First-principles data

TASK gives interstitial H near the interface of SiO2 on relaxed Si0.25Ge0.75(001) (amorphous SiO<sub>2</sub> layer, 5.7 Å away from interface 2, bonded to 1 oxygen when the charge is +1 and to 1 silicon when it is -1) (remark: one site in one model; a metastable level in HSE06; the same calculation in HSE06 missed its lab check) a transition level above valence band of Si0.25Ge0.75 (+1/0) of 0.42 eV.